GGA-PBEsol predicts that the band of the B-O stretch of O bonded to B and Si (mixed with the symmetric B-O stretch of OH bonded to B; one mode per cell) at the reacting site before the step B-O-H* + HfCl4 → B-O-HfCl3* + HCl (earlier: BCl3 binds at O-H and loses Cl as HCl, then H2O replaces the grafted group's Cl with OH, releasing HCl (twice)) on (101) surface of α-cristobalite SiO2 with 4.9 Q³ silanols/nm² (1.6 nm² per periodic cell) has an average length of the bonds undergoing the stretching vibration of 1.358 Å.